Calculated properties

clean Si(001)-(2×1) surface with rebonded SB step edges, reaction Si2H6(g) → Si2H5* + H* (dissociative adsorption) at two neighbouring rebonded atoms at a step's foot (bare Si and bare Si), 4.73 nm² surface cell by RPBE//r2SCAN+rVV10 (remark: r2SCAN+rVV10 missed its lab check on barriers; the steps were kept buckled, though a level form with spins is lower in some methods) -> transition-state energy (relative to the separated reactants) 0.23 eV
reaction Ti(N(CH3)2)2Cl* → Ti(N(CH3)2)2* + Cl* on Al-terminated γ-TiAl(110) by r2SCAN+rVV10//rev-vdW-DF2 (remark: the same calculation in rev-vdW-DF2 missed its lab check; the energy of spin polarization is rev-vdW-DF2's; the slab's lower magnetic state isn't used) -> activation barrier from the adsorbed reactant 0.65 eV
gas-phase dissociative ionization e⁻ + BMe3(NCMe) → BMe3⁺ + MeCN + 2 e⁻, NCMe: acetonitrile by ωB97M-V//ωB97X-D3(BJ) (remark: not checked against measurements) -> thermochemical threshold energy at 0 K 9.88 eV
h-BN, P on the B site (P_{B}) by hybrid DFT (HSE06) -> distance from the P atom to its nearest neighbour, N (charge +2) 1.60 Å, displacement of the P atom from the lattice site (charge +2) 0.77 Å, distance from the P atom to its nearest neighbour, N (charge +1) 1.62 Å, displacement of the P atom from the lattice site (charge +1) 0.51 Å, distance from the P atom to its nearest neighbour, N (charge 0) 1.69 Å, displacement of the P atom from the lattice site (charge 0) 0.65 Å
interstitially incorporated Mo in amorphous Ta₅₀N₃₂O₁₈, seeded in the largest open-volume sites and relaxed, site-averaged by PBEsol on r2SCAN geometries (remark: not checked against measurements; a learned potential made the glass; the glass settled further at some sites) -> solution energy (against bulk Mo) 0.81 eV
amorphous SiO2 with 4.1 OH per nm², inhibitor layer of pinacolborane (bound by HBpin + H* → BC6H12O2* + H2), 1.45 nm² cell by optB88-vdW//r2SCAN+rVV10 (remark: r2SCAN+rVV10 missed its lab check on layers' densities and losses; one patch of a glass that a learned potential made; sensitive to the site; the slab has a lower form; this layer may not form) -> reaction energy per added molecule (from 0 to 0.7 per nm²) -1.96 eV, reaction energy per added molecule (from 0.7 to 1.4 per nm²) -1.34 eV, reaction energy per added molecule (from 1.4 to 2.1 per nm²) -1.58 eV, reaction energy per added molecule (from 2.1 to 2.8 per nm²) -1.16 eV, reaction energy per added molecule (from 2.8 to 3.4 per nm²) -0.24 eV
C diffusion along the Σ3(111)[11̄0] symmetric tilt GB in bcc Nb by RPBE (remark: the same calculation in r2SCAN missed its lab check; a lower structure of the clean boundary exists) -> migration barrier of the interstitial C (along [1-10]) 1.27 eV, migration barrier of the interstitial C (along [11-2]) 1.31 eV
aqueous species Ce(C₂H₄NO₂)(OH)(H₂O)₅⁺, distorted dodecahedral, doublet, ligand bound by 1 amine N and 1 carboxyl O; ligand, in any protonation state: glycinate by B3LYP-D4/C-PCM with no outer waters -> highest harmonic wavenumber 3845 cm-1
clean Ru(0001), reaction HfCp(OMe)3 → Hf(C5H5)(OMe)2* + OMe* (HfCp(OMe)3 = (cyclopentadienyl)trimethoxohafnium) at a full inhibitor layer of butanethiol (bound by BuSH → C4H9S* + ½ H2; 5.7 per nm²), less one molecule per cell,, in-plane cell area 1.57 nm², pressure of the gas 10 Pa by transition-state theory on optB88-vdW//r2SCAN+rVV10 (remark: not checked against measurements; from a constrained structure, not a true saddle; the final products' energy is unknown; with estimated vibrations) -> log10 of the net rate per site in s⁻¹, ignoring competing reactions (150 °C) -38.8, log10 of the net rate per site in s⁻¹, ignoring competing reactions (250 °C) -32.5, log10 of the net rate per site in s⁻¹, ignoring competing reactions (350 °C) -28.1
amorphous indium gallium zinc oxide with an atomic ratio of In:Ga:Zn = 5:1:6, O atom (bonded to 1 In and 3 Zn; to 1 In and 2 Zn without the defect; 3.70 Å from the defect) at interstitial H (charge -1; as a hydroxyl; nearest metals Zn at 2.4 Å, Zn at 2.5 Å, In at 2.7 Å, Zn at 2.9 Å and Zn at 3.3 Å) by LAK on r2SCAN geometries (remark: such values missed their lab check; a learned potential made the glass; it may ionize in a larger cell; metals trap two of the electrons, and in HSE06 such forms are almost never as stable as charge +1) -> quadrupole coupling C_Q of ¹⁷O 3.53 MHz
amorphous Si₃N₄ with 4.3 NH₂ and 4.3 NH per 100 Å² of surface, reaction N-H* + RuCp2 → N-Ru(C5H5)* + CpH (RuCp2 = bis(cyclopentadienyl)ruthenium) at a full inhibitor layer of butanal (bound by butanal → C4H8O*; 0.9 per nm²), in-plane cell area 1.16 nm², pressure of the gas 10 Pa by transition-state theory on r2SCAN+rVV10 (remark: not checked against measurements; its edge-sharing tetrahedra may be unusually reactive; one patch of a glass that a learned potential made; the slab has a lower form; with estimated vibrations) -> log10 of the rate constant of desorption of the gaseous product in s⁻¹ (250 °C) 7.7, log10 of the reaction probability per collision (250 °C) -20.4
hexagonal Pd₂Si (P6̄2m), isolated [21̄1̄0] nanowire with a diameter of 0.58 nm, made, modeled as a periodic Pd₈Si₄ cell of 12 atoms by PBEsol on rescaled r2SCAN geometries (remark: not checked against measurements; partly reconstructed from the ideal cut) -> excess energy over the bulk crystal (0 K) 1.135 eV/atom, excess energy per nominal surface area (0 K) 1.88 J/m²
polar orthorhombic HfO₂ (Pca2₁), Ir on the Hf site (Ir_{Hf}) by hybrid DFT (HSE06) (remark: spin-orbit coupling matters here, and is left out; less sure for a partly filled d or f shell; the host's gap may be too narrow) -> transition level above valence band (+2/+1) 0.99 eV, transition level below conduction band (+2/+1) 5.08 eV, transition level above valence band (+1/0) 1.72 eV, transition level below conduction band (+1/0) 4.36 eV, transition level above valence band (0/-1) 2.67 eV, transition level below conduction band (0/-1) 3.41 eV
gas-phase reaction TeMeI → TeMe + I by ωB97M-V//PBE0-D3(BJ) (remark: spin-orbit coupling is treated only roughly) -> bond dissociation enthalpy at 298 K 150.5 kJ/mol, Gibbs energy of reaction at 298 K and 1 bar 118 kJ/mol, Gibbs energy of reaction at 500 K and 1 bar 95 kJ/mol, Gibbs energy of reaction at 700 K and 1 bar 72 kJ/mol
the reaction SiCl2N(CH3)2* → N(CH3)2* + SiCl2* on Ni-terminated δ-Ni2Si(100) (axes b < a < c) by rev-vdW-DF2 -> N-Si distance in the transition state (breaking bond) 3.15 Å, magnitude of the transition state's imaginary frequency (rigid slab) 157 cm-1, net Bader charge on the adsorbate in the transition state -0.14 e, zero-point correction to the forward barrier -0.13 eV
O vacancy with added N near the amorphous Al₂O₃/amorphous InGaZnO₄ interface, d_int = 0.4 Å (in a-Al₂O₃, from interface #2) by hybrid DFT (HSE06) (remark: one site in one model) -> net spin moment (charge state +4) 1 μB, length of the N atom's shortest bond, to O (charge state +4) 1.28 Å, intrinsic atomic orbital (IAO) charge of the N atom (charge state +4) 0.12 e, largest Hirshfeld spin of one atom, on N (charge state +4) 0.51 μB
cubic Ir (Fm3̄m), close-packed A-step edge (square microfacet) on the (111) face, vicinal (223), 11.0 Å terraces, step height 1 ML, no reconstruction, Ir site with CN = 10 for r_cut = 3.25 Å by DFT (PBEsol) -> outward displacement from the bulk site (normal to the vicinal surface) 0.05 Å, mean change in its bond lengths from the bulk 0.0 %, centre of its occupied d states (relative to the Fermi level) -3.29 eV
SiH3 adsorbed on hydroxylated anatase TiO2(001), with 4.7 terminal OH per nm², coverage 0.78 per nm², intact by rev-vdW-DF2//r2SCAN+rVV10 (remark: not checked against measurements; a self-trapped state could be lower; the gap nearly closes, so it's sensitive to the cell and method; the real surface's reconstruction is left out; a bond of the surface opens) -> adsorption energy (negative if bound) -2.60 eV
HfO₂:Al (Pca2₁, 12.5% cation-site substitution, 3.12% of O sites vacant for charge balance), 0 GPa, one Hf₂₈Al₄O₆₂ quasirandom supercell, spatially uniform +P to −P switching, cross-plane oxygen motion through Pbcm by DFT (r2SCAN) (remark: the same calculation in r2SCAN+rVV10 missed its lab check; a more distorted form of the stress-free polar phase is lower; real films switch at far lower fields) -> intrinsic coercive field from the path's steepest slope (forward) 21.2 MV/cm, intrinsic coercive field from the path's steepest slope (backward) 18.2 MV/cm
bare NiSi(010), in the setting Pnma, whose b is the shortest axis, butanethiol adsorbed, 1.13 nm² cell by transition-state theory on optB88-vdW//r2SCAN+rVV10 (remark: not checked against measurements; the slab has a lower form) -> Arrhenius activation energy of molecular desorption (250 °C) 1.12 eV, log10 of the rate constant of molecular desorption in s⁻¹ (150 °C) 4.2, log10 of the rate constant of molecular desorption in s⁻¹ (250 °C) 6.8, log10 of the rate constant of molecular desorption in s⁻¹ (350 °C) 8.5, log10 of the rate constant of molecular desorption in s⁻¹ (450 °C) 9.7
indium zinc oxide (amorphous, 1 In per 3 Zn), Zn atom (bonded to 4 O; 3.59 Å from the defect) at an O vacancy (charge +2; the missing O was bonded to 2 In and 1 Zn; nearest metals In at 2.3 Å, Zn at 2.3 Å, In at 2.7 Å, Zn at 2.8 Å and Zn at 2.9 Å) by HSE06 on r2SCAN geometries (remark: such values missed their lab check; a learned potential made the glass) -> quadrupole coupling C_Q of ⁶⁷Zn -15.6 MHz
gas-phase dissociative electron attachment e⁻ + HSCH2CH2SH → CH2CH2SH⁻ (as loosely held pieces) + SH, parent molecule: 1,2-ethanedithiol by r2SCAN-D4//ωB97X-D3(BJ) (remark: not checked against measurements) -> thermochemical threshold energy at 0 K 1.09 eV
WOF₄ surface species on an WSi₂(112) slab (tetragonal, Si-terminated) by r2SCAN+rVV10//rev-vdW-DF2 (remark: the same calculation in rev-vdW-DF2 missed its lab check on binding energies) -> harmonic free energy of adsorption at 10 Pa (200 °C) 0.60 eV, harmonic free energy of adsorption at 10 Pa (300 °C) 0.85 eV, harmonic free energy of adsorption at 10 Pa (400 °C) 1.09 eV
N2O adsorbed on 4H-SiC(0001), with one H on each top Si atom, coverage 1.02 per nm², reacted: split into N2 (unbound) and OH (with H from the surface, on Si), 1 N-O bond opened by HSE06-D3//r2SCAN+rVV10 (remark: not checked against measurements; other products may be lower) -> reactive adsorption energy from the gas (negative if exothermic) -4.10 eV